Simulation summary

compound & space group & case & method & result \\
\hline
LiAg & - & (110) film, about 11 Å thick, with Gd for the outermost Li & PBEsol & largest atomic spin magnetic moment 7.180 Bohr magnetons \\
As5In6Sb & Pm, #6 & neutral indium vacancy (site 3 of 6), calculated in a cell of 24 atoms & r2SCAN & avg. 1NN radial relaxation around the defect (+ outward, − inward) -0.195 Å; greatest distance moved by any host atom 0.266 Å \\